First-principles data

Bi2Mg4O9 (P-3c1) by r²SCAN => E_f -2.0 eV per atom
Al5As4P (P21) by r2SCAN+rVV10 => E_f -0.6 eV per atom
AlNaGe3O8 (R-3m), (01-12) facet by r²SCAN => surface energy 0.9 J/m²
BiSnF5 (bismuth tin fluoride) (P21) by r2SCAN+rVV10 => calculated density 6.10 g/cm^3, formation energy with respect to competing phases 70 meV atom⁻¹, atomisation energy per atom 4.00 eV per atom
Zn2As2O7 (C2/m) by r²SCAN => E_f -1.5 eV per atom
intermetallic Co6RhPt (P4/mmm) by r²SCAN => E_f 0.0 eV per atom
CaAgCoF6 (calcium silver cobalt fluoride) (Pc) by r2SCAN+U (remark: the magnetic order is undecided) => net magnetization 0.0 μ_B/atom
Ir2Si3Te3 (R-3), light: 450, lifetime: 1, gap: HSE06, bands: semilocal by AMSET (on r2SCAN's bands) => electron drift mobility in the PV cell 76.5 cm2/V·s, μ_p in the cell 564.2 cm2/V·s
Mg2VO3 (magnesium vanadium oxide) (I4/mmm) by r2SCAN+U => E_f -2.7 eV per atom
Mg2Ge2O4(O2) (Pmma) by r²SCAN => E_f -1.7 eV per atom [measured: MgGeO3 (phase not stated): formation enthalpy -1208.3 kJ/mol (298 K)]
lithium arsenide (Li3As) (P63/mmc) by SCAN => net magnetization 0.0 μ_B/atom
SrCaMoTe4 (strontium calcium molybdenum telluride) (P2/m) by r²SCAN => E_f -1.2 eV per atom